Simulation summary

[r2SCAN+D3] orthorhombic Ca(OH)2·H2O in Pmm2, No. 25: enthalpy of formation = -1.53 eV atom⁻¹